* bixbyite In$_2$O$_3$ exposing an adsorbate-free (111) plane, Cl atom (in Cl3Hf; bonded to Hf, and to In of the surface; one of 2 alike) of reacted HfCl4 (split into Cl3Hf (on In and O) and Cl (on In)), 0.56 nm⁻² coverage: r2SCAN+rVV10 (remark: other products may be lower) length of the Cl–Hf bond 2.48 Å, chlorine–indium bond distance to the surface 2.76 Å, height above the topmost non-hydrogen atom of the adsorbate-free surface 1.9 Å